crystal	case	method	remark	shortest C(adsorbate)-Ti(surface) bond length [Å]
3-hexyne adsorbed on TiN(111), with a full layer of O in the places of the next N	coverage 0.68 per nm², intact	vdW-DF2	an idealized termination; a bond of the surface opens	2.42